DFT results

Calculations on an ultrathin sheet of Mo3Se5S with WC (remark: doubtful) yield an ionisation energy of 5.6 eV.
Calculations on the (110) face of antifluorite sodium sulphide [Fm-3m] (13.9 Å film) with revPBE+D3 yield an ionisation energy of 4.5 eV.
With r2SCAN, we obtain for the (11-20) face of rhombohedral GaAlSb2 [R3m] (11.0 Å film) an electron affinity (EA) of 4.1 eV.
Calculations on trigonal ZrTiS2Se2 [P-3m1] with PBE+D3(BJ) yield an a-axis length of 3.542 Å and a c-axis length of 11.52 Å.
Calculations on 1T-titanium diselenide with PBE+D3(BJ) yield an a-axis length of 3.482 Å, a c-axis length of 5.846 Å, a ρ of 5.569 g/cm^3, a mean nearest-neighbour (NN) spacing of 2.541 Å and a mean interlayer d-spacing of 5.846 Å. Experiment gives it a = 3.536, c = 6.021 Å (1T, powder X-ray diffraction) and a density of 5.26 g/cm³ (hexagonal).
With LDA, we obtain for monoclinic InAl3As3Sb [Cm] a me* of 0.09 mₑ.
With MS2, we obtain for the (11-20) surface of BAlAsBi [R3m] (7.9 Å film) a calculated minimum vertical band gap of 0.970 eV.
Calculations on Pd substituting for Cu in θ-Al2Cu [I4/mcm] (1 in 8) with SCAN yield an electronic density of states near the Fermi level (within about 0.4 eV) of 0.344 states/eV per atom.
With PBEsol, we obtain for the neutral niobium vacancy (site 1 of 2) in hexagonal Ta2Nb3N5 [P-6m2] (40-atom cell) a mean outward NN displacement Δr around the defect of 0.077 Å and a greatest distance moved by any host atom of 0.155 Å.
Calculations on the (010) face of monoclinic Mg3ZnCd2Te6 [Cm] (6.8 Å film) with HSE06@PBE yield a calculated bandgap energy of 2.6 eV.
With PET-MAD-S 1.6+D3(BJ) (machine-learned potential), we obtain for the (10-10) surface of Ga3PAs2 [P63mc] (10.2 Å film) a surface energy per unit area of 0.8 J/m^2.
Calculations on a sheet of BiSbS3 [Cm] (2 layers) with PBE+D3(BJ) (remark: doubtful) yield an electron affinity (EA) of 5.3 eV.
With AM05, we obtain for rocksalt zirconium mononitride [Fm-3m] (remark: doubtful: it includes the strain energy of another functional's geometry) a formation enthalpy of -2.0 eV per atom. Experiment gives it a formation enthalpy of -87 kcal/mol (298 K).
With PBE, we obtain for B1 lead(II) selenide (remark: doubtful: it includes the strain energy of another functional's geometry) a formation enthalpy of -0.6 eV per atom. Experiment gives it a formation enthalpy of -102.9 kJ/mol, or -0.5332 eV/atom (298 K).
With PBE, we obtain for the (100) surface of NiSi [Pmmn] (10.4 Å film) a work function of 4.7 eV. When NiSi (Pnma) is measured, the work function is 4.82 eV.
Calculations on orthorhombic RuPt2NiAl4 [Pmmm] with PBEsol yield a B0 of 201 GPa.